DFT results

The (001) surface plane of orthorhombic HfCoSi [Pnma, No. 62] (film thickness 14.0 Å) was studied in DFT-PBEsol, where its specific surface energy equals 2.93 J/m². Within DFT-PBEsol, the (001) surface of Tl2HgSiSe4 [I-42m] (13.4 Å film) is found to have a specific surface energy of 0.65 J/m². The (001) surface plane of orthorhombic YScIr [Pnma, No. 62] (film thickness 12.8 Å) was studied in DFT-HSE06 (remark: doubtful: it includes the strain energy of another functional's geometry), where its specific surface energy equals 1.19 J/m². The (001) surface plane of monoclinic Ti<sub>3</sub>Ta<sub>2</sub>C<sub>4</sub> [C2/m, No. 12] (film thickness 19.6 Å) was studied in DFT-HSE06 (remark: doubtful: it includes the strain energy of another functional's geometry), where its specific surface energy equals 2.79 J/m². Within MACE-MPA-0+D3(BJ) (machine-learned potential), the (010) surface plane of monoclinic Bi<sub>3</sub>AsSe<sub>3</sub> [P2<sub>1</sub>/m, No. 11] (film thickness 4.2 Å) is found to have a specific surface energy of 0.41 J/m². The (010) surface plane of monoclinic RuSeTe [P2<sub>1</sub>/c, No. 14] (film thickness 12.3 Å) was studied in DFT-r2SCAN, where its specific surface energy equals 1.06 J/m². The (11-20) surface plane of trigonal Nb<sub>3</sub>MoAl<sub>2</sub>C<sub>2</sub> [P3m1, No. 156] (film thickness 6.1 Å) was studied in DFT-r2SCAN, where its specific surface energy equals 2.68 J/m². The (10-10) surface plane of rhombohedral CaMgSc<sub>2</sub>Zn<sub>4</sub> [R-3m, No. 166] (film thickness 5.4 Å) was studied in DFT-r2SCAN, where its specific surface energy equals 1.00 J/m².